DFT results

Q: What does PBEsol on HSE06 geometries give for a native Al interstitial (Al_i) in corundum (Al2O3) (q = +2, S = 1/2, approximately C3 symmetry) (remark: this charge is never the stable one)?
A: The total spin-up minus spin-down population of the Al atoms is 0.54 electrons and the total spin-up minus spin-down population of the O atoms is 0.46 electrons.